Within PET-OMat-S+D3(BJ) (machine-learned potential), RbSrSb [P4/nmm] is found to have a lowest optical phonon frequency at Γ (imaginary shown as negative) of 37.05 cm⁻¹.